Crystal & Space group & Case & Functional & Remark & Minimum swap energy ΔE$_{swap}$ over pairs of unlike atoms [eV] \\
\hline
L12 ScAl$_{3}$ & - & elements: metals & r²SCAN & - & 3.08 \\
AgInGeSe4 & I-4 & - & r²SCAN+rVV10 & - & 0.63 \\
intermetallic LaNi$_{2}$Al$_{3}$ & P6/mmm, #191 & elements: metals & r²SCAN & - & 0.80 \\
La$_{3}$B$_{2}$N$_{3}$ & P2/m, #10 & - & r²SCAN & another defect is cheaper & 6.56 \\
intermetallic Fe$_{3}$GaAl$_{2}$ & P6$_{3}$/mmc, #194 & - & r²SCAN & - & 0.39 \\
famatinite-type Cu$_{3}$AsSe$_{4}$ & - & - & r²SCAN & - & 1.18 \\
Re7Co3 & P21 & - & r²SCAN & - & 0.15 \\
intermetallic TiAg$_{3}$ & Pmmn, #59 & - & r²SCAN & - & 0.12 \\
intermetallic MgNiAl$_{4}$ & Pmma, #51 & - & r²SCAN & - & 0.76 \\
CaGeN & P4/nmm, #129 & - & r²SCAN & - & 3.84 \\
copper cadmium indium sulfide CuCd$_{2}$InS$_{4}$ & I$\bar{4}$, #82 & elements: metals & r²SCAN & - & 0.28 \\
intermetallic CoAl$_{4}$ & Cmmm, #65 & - & r²SCAN & - & 2.07 \\
molybdenum manganese boride Mo$_{3}$Mn$_{3}$B$_{8}$ & Pmm2, #25 & elements: metals & r²SCAN & - & -0.55 \\
cobalt gallium boride Co$_{21}$Ga$_{2}$B$_{6}$ & Fm$\bar{3}$m, #225 & - & r²SCAN & - & 0.02 \\
InGeSe & R$\bar{3}$m, #166 & - & r²SCAN & - & 1.20 \\
Nd4CuTe3 & Pm-3m & elements: metals & r²SCAN & - & -1.29 \\
CsCl-type YAg & - & elements: metals & r²SCAN & - & 2.16 \\
barium yttrium silver selenide BaYAgSe$_{3}$ & Cmcm, #63 & - & r²SCAN & - & 1.97 \\
VNi6Ge & P4/mmm & elements: metals & r²SCAN & - & -0.56 \\
intermetallic Pr$_{2}$Co$_{15}$Al$_{2}$ & R$\bar{3}$m, #166 & - & r²SCAN & - & -0.21 \\
BaY2S4 & Pnma & - & r²SCAN+rVV10 & - & 2.20 \\
Cu$_{2}$Ga$_{2}$TeS$_{3}$ & C2, #5 & - & r²SCAN & - & 1.01 \\
full-Heusler Co$_{2}$MnSi & - & - & r²SCAN & - & 1.25 \\
LiPa3O8 & Pm-3m & - & HSE & - & 1.09 \\
Mn4RuGe3 & P-31m & - & r²SCAN & - & 0.36 \\
potassium copper hafnium sulfide KCuHfS$_{3}$ & Cmcm, #63 & - & r²SCAN & - & 2.22 \\
BaRhAl4 & Pmma & - & r²SCAN & - & 1.75 \\
intermetallic ScAl$_{2}$ & Cmmm, #65 & - & r²SCAN & - & 1.61 \\
silver gallium aluminum oxide Ag$_{2}$GaAlO$_{4}$ & P2/m, #10 & elements: metals & r²SCAN & - & -0.04 \\
CsCl-type LaMg & - & - & r²SCAN & - & 1.08 \\
yttrium ruthenium silicide YRu$_{2}$Si$_{2}$ & I4/mmm, #139 & - & r²SCAN & - & 3.66 \\
titanium copper nitride Ti$_{4}$CuN$_{2}$ & Cmcm, #63 & - & r²SCAN & - & 3.85 \\